Simulation summary

Formula	System	Method	Remark	Result
CH3CHCH3_ads → CH3CHCH2_ads + H_ads on aluminum-terminated Al3Ti(110)	-	optB88-vdW//rev-vdW-DF2	not checked against measurements	ΔEr (each adsorbed species calculated separately) 0.53 eV
CoH* + * → Co* + H* on Si-terminated CoSi2(111), with * a surface site	-	r²SCAN+rVV10//rev-vdW-DF2	this method puts whole depositions too far uphill	ΔEr (each adsorbed species calculated separately) -0.40 eV
SiBr4_ads → SiBr3_ads + Br_ads on silicon-terminated NbSi2(10-12)	-	optB88-vdW//rev-vdW-DF2	not checked against measurements	ΔEr (each adsorbed species calculated separately) -1.41 eV
bond-breaking step that turns adsorbed CH3N(CH3)CH2CHN(C)CH3 into adsorbed CH3N(CH2)CH2CHN(C)CH3 plus hydrogen adatom on Al/Co-terminated CoAl(110)	-	r²SCAN+rVV10//rev-vdW-DF2	not checked against measurements; the slab's lower magnetic state isn't used	ΔEr (each adsorbed species calculated separately) -0.53 eV
the reaction CH2CHCH2* → CH2CCH2* + H* on Si-terminated IrSi(011) (axes b < a < c)	-	r²SCAN+rVV10//rev-vdW-DF2	not checked against measurements	ΔEr (each adsorbed species calculated separately) 0.42 eV
amorphous HfO2 with 6.7×10¹⁴ OH/cm²	reaction O-H* + SiMe2(tBu)(NMe2) → O-SiMe2(tBu)* + HNMe2 (SiMe2(tBu)(NMe2) = (tert-butyl)(dimethylamino)dimethylsilane), simulation cell cross-section 1.19 nm²	r²SCAN+rVV10	not checked against measurements; one patch of a glass that a learned potential made	energy change of reaction from isolated reactants to adsorbed products -1.39 eV; reaction energy between isolated reactants and isolated products -1.01 eV; byproduct desorption energy, E_des 0.38 eV
bond-breaking step that turns adsorbed CH3CNCH3 into adsorbed CH3NCCH2 plus hydrogen adatom on Al/Sc-terminated Al3Sc(111)	-	RPBE//rev-vdW-DF2	not checked against measurements	ΔEr (each adsorbed species calculated separately) 0.21 eV
the reaction SiI2N(CH3)2* → N(CH3)2* + SiI2* on Si-terminated tetragonal WSi2(112)	-	optB88-vdW//rev-vdW-DF2	not checked against measurements; a pose with a barely broken bond is lower	ΔEr (each adsorbed species calculated separately) -0.05 eV
a-AlN	reaction Al-N + HBr → Al-Br + H-N of one molecule with one Al-N bond, single representative site, r(Al–N) = 1.9 Å, 4 N on the attacked Al, 4 Al on the leaving N, angles to the bond 112°/116°/121°	r²SCAN+rVV10	this method missed its lab check on reaction energies; a learned potential made the glass; other bonds change too; the search is unsure in glasses with a metal; the molecule falls apart with no barrier; the attacked bond doesn't fully break	ΔE_rxn (vs. free molecule + empty glass, negative = favourable) 3.63 eV
bond-breaking step that turns adsorbed CHNH2 into adsorbed CHNH plus hydrogen adatom on Al/Ni-terminated NiAl(110)	-	RPBE//rev-vdW-DF2	not checked against measurements	ΔEr (each adsorbed species calculated separately) -0.13 eV
the reaction AlH(acac)* → AlH* + acac* on Al/Rh-terminated RhAl(110)	acac: acetylacetonate	RPBE//rev-vdW-DF2	this method puts whole depositions too far uphill	ΔEr (each adsorbed species calculated separately) 2.35 eV
reaction Rh(C2H4)2(acac)* + H* → Rh(C2H4)2* + Hacac* on Rh(211)	Hacac: acetylacetone (enol), acac: acetylacetonate	optB88-vdW//rev-vdW-DF2	this method puts whole depositions too far uphill; a pose with a barely broken bond is lower	ΔEr (each adsorbed species calculated separately) -1.06 eV